Si on Hf's site in a stack of monoclinic HfO2(010) between TiN(001) electrodes with 3.7 more O per nm², 3.6 Å from the electrode's outer plane at interface 1, in the monoclinic HfO2, at a site bonded to 6 O, 9.4×10¹³ per cm² by LAK (remark: one site in one model) => number of electrons the electrode gains from the defect, from Bader analysis 0.10, net atomic charge of Si from Bader analysis 3.34 e